Calculated properties

| Formula | Symmetry | System | Method | Result |
|---|---|---|---|---|
| monoclinic InAl3N3Sb | Pm, #6 | on the lattice of InAl3N3As | r2SCAN | mean distance to the nearest neighbour 1.974 Å; mean distance from the Sb site to its 4 nearest neighbours 2.518 Å |
| NaGeO6I | P312 | -3% biaxial strain in the (0001) plane, other dimensions held | HSE06 | mean distance to the nearest neighbour 1.917 Å; shortest distance from I to its first shell of neighbours 1.857 Å; longest distance from I to its first shell of neighbours 1.857 Å |
| rhombohedral BaNi2Cd | R-3m, #166 | on the lattice of BaRh2Cd | r2SCAN | mean distance to the nearest neighbour 2.740 Å; mean distance from the Ni site to its 7 nearest neighbours 2.726 Å |
| orthorhombic WTiSi | Pmmn, #59 | on the lattice of WMoSi | r2SCAN | mean distance to the nearest neighbour 2.503 Å; mean distance from the Ti site to its 7 nearest neighbours 2.673 Å |
| cubic K3BiTe4 | I-43m, #217 | on the lattice of K3SbTe4 | r2SCAN | mean distance to the nearest neighbour 3.106 Å; mean distance from the Bi site to its 4 nearest neighbours 2.858 Å |
| tetragonal MgBe2ZnS4 | P-42m, #111 | +2% biaxial strain in the (001) plane, other dimensions held | HSE06 | mean distance to the nearest neighbour 2.234 Å; shortest distance from Zn to its first shell of neighbours 2.367 Å; longest distance from Zn to its first shell of neighbours 2.367 Å |
| B19 WIr | Pmma | +1.6% biaxial strain in the (001) plane, other dimensions held | r2SCAN | mean distance to the nearest neighbour 2.759 Å; shortest distance from W to its first shell of neighbours 2.759 Å; longest distance from W to its first shell of neighbours 2.818 Å |
| SnTe | R-3m | on the lattice of PtTe | r2SCAN+rVV10 | mean distance to the nearest neighbour 2.765 Å; mean distance from the Sn site to its 6 nearest neighbours 2.795 Å |
| tetragonal Mg8Cu2AlZn | P422, #89 | +1% uniaxial strain along [001], other dimensions held | r2SCAN | mean distance to the nearest neighbour 2.712 Å; shortest distance from Mg to its first shell of neighbours 2.769 Å; longest distance from Mg to its first shell of neighbours 3.565 Å |
| W6PtAg | Pm-3 | on the lattice of Nb6PtAg | r2SCAN | mean distance to the nearest neighbour 2.637 Å; mean distance from the W site to its 14 nearest neighbours 3.019 Å |
| RbYS2 | R-3m | on the lattice of CsYS2 | r2SCAN | mean distance to the nearest neighbour 2.964 Å; mean distance from the Rb site to its 6 nearest neighbours 3.456 Å |
| MgV2Br6 | C2/m | on the lattice of MgV2Cl6 | r2SCAN+D3(BJ) | mean distance to the nearest neighbour 2.564 Å; mean distance from the Br site to its 3 nearest neighbours 2.568 Å |
| Nb4Ni4SiGe3 | I4mm | +1.5% uniaxial strain along [110], other dimensions held | r2SCAN | mean distance to the nearest neighbour 2.444 Å; shortest distance from Ge to its first shell of neighbours 2.363 Å; longest distance from Ge to its first shell of neighbours 2.709 Å |
| orthorhombic Sc3GaN4 | Pmmn, #59 | on the lattice of Sc3InN4 | PBEsol | mean distance to the nearest neighbour 2.228 Å; mean distance from the Ga site to its 6 nearest neighbours 2.216 Å |
| monoclinic WTi2C3 | Cm, #8 | on the lattice of WMo2C3 | r2SCAN | mean distance to the nearest neighbour 2.153 Å; mean distance from the Ti site to its 6 nearest neighbours 2.209 Å |
| tetragonal Rb2VF4 | I4/mmm, #139 | +1% biaxial strain in the (001) plane, other dimensions held | HSE06 | mean distance to the nearest neighbour 2.312 Å; shortest distance from V to its first shell of neighbours 2.086 Å; longest distance from V to its first shell of neighbours 2.115 Å |